defect chalcopyrite MnGa₂Se₄, uniaxial [001] strain of -0.5%
functional: r²SCAN
strong-absorption edge at α = 10 × 10⁴ cm⁻¹: 2.899 eV
optical reflectance for 589 nm light: 24.10 %
refractive index at 589 nm: 2.927
absorption index k at 589 nm: 0.070
refractive index at 193 nm: 2.140
absorption index k at 193 nm: 1.857